Calculated properties

Task: estimate the MACE-MPA-0 (machine-learned potential) result for Pd7Co2Fe3 (P-4m2, #115).
Answer: C44 108.5 GPa, Hill-averaged Poisson ratio 0.304, speed of sound (longitudinal, polycrystalline) 5.279 km s⁻¹, polycrystalline transverse sound velocity 2.804 km s⁻¹ and ΘD (elastic) 386.0 K

Q: What does PET-OMat-S (machine-learned potential) give for Y2Sc5N7 (R-3m, #166)?
A: The C44 is 134.9 GPa, the Hill-averaged Poisson ratio is 0.197, the speed of sound (longitudinal, polycrystalline) is 8.711 km s⁻¹, the polycrystalline transverse sound velocity is 5.351 km s⁻¹ and the ΘD (elastic) is 759.1 K.

Task: estimate the PET-OMAD-S (machine-learned potential) result for CrW3O12 (R-3, #148).
Answer: C44 55.43 GPa, Hill-averaged Poisson ratio -0.036, speed of sound (longitudinal, polycrystalline) 4.119 km s⁻¹, polycrystalline transverse sound velocity 2.963 km s⁻¹ and ΘD (elastic) 410.2 K

Q: What does PET-OMat-S (machine-learned potential) give for AuInSb2 (P3m1, #156)?
A: The C44 is 5.49 GPa, the Hill-averaged Poisson ratio is 0.426, the speed of sound (longitudinal, polycrystalline) is 2.731 km s⁻¹, the polycrystalline transverse sound velocity is 0.979 km s⁻¹ and the ΘD (elastic) is 103.1 K.

Task: estimate the MACE-MPA-0 (machine-learned potential) result for Ga6Al2NAs7 (P3m1).
Answer: C44 28.41 GPa, Hill-averaged Poisson ratio 0.331, HV (empirical estimate) 4.219 GPa, speed of sound (longitudinal, polycrystalline) 4.823 km s⁻¹, polycrystalline transverse sound velocity 2.426 km s⁻¹ and ΘD (elastic) 288.6 K

Q: What does PET-OMat-S (machine-learned potential) give for WRuSi (P-62m)?
A: The C44 is 103.1 GPa, the Hill-averaged Poisson ratio is 0.307, the speed of sound (longitudinal, polycrystalline) is 5.789 km s⁻¹, the polycrystalline transverse sound velocity is 3.057 km s⁻¹ and the ΘD (elastic) is 420.7 K.

Task: estimate the MEAM (force field) result for MnFe3 (R-3m, #166).
Answer: C44 66.73 GPa, Hill-averaged Poisson ratio 0.291, speed of sound (longitudinal, polycrystalline) 5.910 km s⁻¹, polycrystalline transverse sound velocity 3.208 km s⁻¹ and ΘD (elastic) 467.2 K

Q: What does SevenNet-0 (machine-learned potential) give for MnCr2P3 (P-3m1, #164) (remark: doubtful: it relaxed to a cell whose proportions differ from the given one's by over 8%)?
A: The C44 is 136.8 GPa, the Hill-averaged Poisson ratio is 0.318, the speed of sound (longitudinal, polycrystalline) is 6.603 km s⁻¹, the polycrystalline transverse sound velocity is 3.409 km s⁻¹ and the ΘD (elastic) is 495.5 K.

Task: estimate the PET-MAD-S 1.6 (machine-learned potential) result for CaAlGaSe4 (I-4).
Answer: C44 18.39 GPa, Hill-averaged Poisson ratio 0.308, speed of sound (longitudinal, polycrystalline) 3.332 km s⁻¹, polycrystalline transverse sound velocity 1.756 km s⁻¹ and ΘD (elastic) 195.0 K

Task: estimate the SevenNet-l3i5+D3(BJ) (machine-learned potential) result for Cd5LiO3F5 (R3m, #160).
Answer: C44 17.79 GPa, Hill-averaged Poisson ratio 0.373, speed of sound (longitudinal, polycrystalline) 4.156 km s⁻¹, polycrystalline transverse sound velocity 1.870 km s⁻¹ and ΘD (elastic) 252.9 K

Task: estimate the SevenNet-l3i5 (machine-learned potential) result for LuGaAl2O6 (R3).
Answer: C44 79.74 GPa, Hill-averaged Poisson ratio 0.297, speed of sound (longitudinal, polycrystalline) 6.813 km s⁻¹, polycrystalline transverse sound velocity 3.664 km s⁻¹ and ΘD (elastic) 561.9 K

Task: estimate the PBE+D3 result for wurtzite BeTe (P63mc) (remark: doubtful).
Answer: C44 32.23 GPa

Q: What does MACE-MPA-0 (machine-learned potential) give for TaSnBa2O6 (P4/mmm, #123)?
A: The C44 is 66.92 GPa, the Hill-averaged Poisson ratio is 0.210, the speed of sound (longitudinal, polycrystalline) is 5.131 km s⁻¹, the polycrystalline transverse sound velocity is 3.109 km s⁻¹ and the ΘD (elastic) is 414.4 K.

Q: What does MACE-MPA-0 (machine-learned potential) give for Pt2Ti2GeSi (R3m, #160)?
A: The C44 is 53.67 GPa.

Q: What does EAM (force field) give for NiPtFe (P3m1, #156)?
A: The C44 is 44.56 GPa, the Hill-averaged Poisson ratio is 0.372, the speed of sound (longitudinal, polycrystalline) is 4.068 km s⁻¹, the polycrystalline transverse sound velocity is 1.836 km s⁻¹ and the ΘD (elastic) is 268.2 K.

Q: What does PET-OMat-S+D3(BJ) (machine-learned potential) give for Zr4S5Se3 (P3m1, #156)?
A: The C44 is 14.93 GPa and the Hill-averaged Poisson ratio is 0.220.